An In atom (bonded to 6 O at 2.08 to 2.55 Å) in amorphous InGaZnO4 of low density (5.53 g/cm³) (defect-free, quenched sample 8) was studied in r2SCAN (remark: such values missed their lab check, which had only other elements; a learned potential made the glass), where its ¹¹⁵In quadrupolar coupling constant C_Q equals -188 MHz and its quadrupolar asymmetry parameter η_Q equals 0.42.